formula, symmetry, system, method, remark, result
m-hafnium oxide, -, "substitutional lead impurity at the hafnium site, most stable geometry for each charge state", DD-r²SCAN, not checked against measurements, "relaxation volume (charge -2, Fermi level at the valence band top) 17.6 Å³; relaxation volume (charge -2, Fermi level at the conduction band bottom) 15.1 Å³; slope of the formation energy with tensile biaxial strain in the (001) plane (charge -2, Fermi level at the valence band top) -350 meV/%; slope of the formation energy with tensile strain under uniaxial stress along [100] (charge -2, Fermi level at the valence band top) -182 meV/%"
amorphous HfO2 on amorphous SiO2, -, Si atom (bonded to 4 O at 1.58 to 1.64 Å; 5.3 Å into the amorphous SiO2 from the interface) in a stack, r²SCAN ΔSCF on HSE06 geometries, atoms' shifts narrowly missed their lab check; one small model of the interface; the frozen core made Si's shifts 12% too large in test molecules, core-level Si 2p binding-energy shift (relative to the mean line inside the amorphous SiO2) 0.00 eV
clean Si(100)-p(2×2) buckled-dimer surface after addition of 5.1 HF per nm², -, "recoil ejection of H from the surface, outermost H atom with 1 H-Si bond to the surface, 3.707 eV recoil along the outward surface normal, 1.18 nm² cell, 0 K, single trajectory", r²SCAN molecular dynamics, -, force pulling the H back (at 2.14 fs) 3.01 eV/Å; force pulling the H back (at 4.98 fs) 2.45 eV/Å; force pulling the H back (at 9.32 fs) 0.77 eV/Å; force pulling the H back (at 15.59 fs) 0.31 eV/Å
gas-phase dissociative electron attachment e⁻ + Hf(NMe2)2(OEt) → Hf(NMe2)2⁻ + OEt, -, -, ωB97M-V//ωB97X-D3(BJ), not checked against measurements; a structure keeps a stray imaginary mode, thermochemical threshold energy at 0 K 4.91 eV
gallium arsenide, -, interstitial hydrogen, hybrid DFT (HSE06), -, highest stable charge 1 e; lowest stable charge -1 e
B at the (11-23)[1-100] symmetric tilt grain boundary in hcp Ru, -, number of solute atoms per unit GB area = 1.21 nm⁻², DFT (PBEsol), the same calculation in r2SCAN missed its lab check, segregation energy from its most stable site in bulk Ru (negative if bound) (most stable site) -2.26 eV
non-crystalline In–Ga–Zn oxide with [In]:[Ga]:[Zn] = 5:1:3, -, "In atom (neighbours O at 2.10, 2.13, 2.16, 2.17 and 2.37 Å; nearest metal Zn at 3.14 Å; 4.16 Å from the defect) at an O vacancy (charge +1; the missing O was bonded to 3 In and 1 Zn; nearest metals Zn at 1.8 Å, In at 2.1 Å, In at 2.2 Å, In at 2.8 Å and Zn at 3.0 Å)", DFT (r2SCAN), not checked against measurements; a learned potential made the glass; it may ionize in a larger cell; this method's Ga and In couplings were 30 to 70% too small in two measured radicals; the isotropic part lacks core polarization; this form is never the stable one in HSE06, isotropic ¹¹⁵In hyperfine coupling 175 MHz; principal ¹¹⁵In hyperfine value (smallest in size) 173 MHz; principal ¹¹⁵In hyperfine value (middle in size) 174 MHz; principal ¹¹⁵In hyperfine value (largest in size) 178 MHz
am-InGaZnO₄, -, "O atom (neighbours Ga at 1.91 Å (which has 5 O), In at 2.06 Å (5 O), In at 2.12 Å (3 O); 3.34 Å from the defect) at an O vacancy holding one H (charge 0; as H on metal; the missing O was bonded to 2 In and 1 Zn; nearest metals In at 1.9 Å, In at 2.2 Å, Zn at 2.4 Å, Ga at 3.4 Å and Ga at 3.6 Å)", DFT (r2SCAN), a learned potential made the glass; it may ionize in a larger cell; this form is never the stable one in HSE06, net s spin on the atom (in its PAW sphere) 0.009 electrons; net p spin on the atom (in its PAW sphere) 0.039 electrons
gas-phase reaction e + InH₂(OH₂) → H₂O⁺ + InH₂ + 2e, -, -, B2GP-PLYP-D3(BJ)//ωB97X-D3(BJ), not checked against measurements, thermochemical threshold energy at 0 K 12.81 eV
"NO on W(110) precovered with 0.5 ML O in threefold hollow sites, (2×1) cell", -, "not dissociated, surface concentration 0.88E14 cm-2", r²SCAN+rVV10, -, net Bader charge on the adsorbate -1.42 e; work function change on adsorption 0.28 eV; magnitude of the adsorbate's Hirshfeld spin moment 0.00 μB
TaN, P-6m2, "free-standing 0.99 nm diameter [10-10] nanowire, 36 atoms per repeat, as Ta18N18, in a competing spin state with moments of up to 0.37 μB that sum to 0.38 μB", RPBE on rescaled r²SCAN geometries, -, relative energy per 36-atom cell (above its spin state with moments of up to 0.37 μB that sum to 0.56 μB) 0.010 eV
amorphous In-Ga-Zn oxide (In:Ga:Zn = 2:2:1), -, "Ga atom (bonded to 4 O at 1.80 to 1.90 Å), defect-free, quenched sample 5", LAK on r²SCAN geometries, such values missed their lab check; a learned potential made the glass, quadrupole coupling C_Q of ⁷¹Ga 27.6 MHz